DFT results

* Mo3Si (space group Pm-3n), interstitial P, another low site, P next to 5 Mo and 2 Si, host Mo displaced off the lattice sites, 1.22 Å from the nearest ideal Mo site: r2SCAN minimum P-Mo distance 2.14 Å, minimum P-Si distance 2.39 Å